tetragonal (P42/nmc) HfO2 with Ca on 6.25% of the cation sites and compensating vacancies on 3.12% of the O sites, clamped to the polar phase's (001) plane at -2% biaxial strain, in its own lowest orientation, one quasi-random Hf30Ca2O62 cell by r2SCAN+rVV10 (remark: not checked against measurements; the tetragonal cell is distorted, and is tetragonal only on average) → longest pseudocubic lattice parameter 5.143 Å